First-principles data

KYS2 [P63mc] by DFT-HSE06 => theoretical minimum direct energy gap 4.20 eV, theoretical density 3.06 g cm⁻³
ordered K$_{2.5}$Na$_{0.5}$P [P$\bar{6}$m2, no. 187] by evGW0 => theoretical band gap 1.15 eV
TaRbCs$_2$S$_4$ [P2$_1$2$_1$2$_1$, no. 19] by DFT-HSE06 => magnetization M 0.00 Bohr magnetons per atom
V$_4$AlLiO$_6$ [C2/m, no. 12] by PBE+U => volume per atom 9.8 Å³/atom
NiAs-type ScTe [P63/mmc] by DFT-PBE => magnetization M 0.00 Bohr magnetons per atom
CsNa2BO3 [Pmmn] by DFT-PBE => formation energy per atom -1.82 eV atom⁻¹
NdRe2Si2B [P4/mmm] by DFT-r2SCAN => shear strain at peak stress 25 %, ideal shear strength on the (001) plane along the a axis 15.9 GPa
ReCl$_4$ [P2$_1$2$_1$2, no. 18] by DFT-HSE06 => theoretical band gap 2.16 eV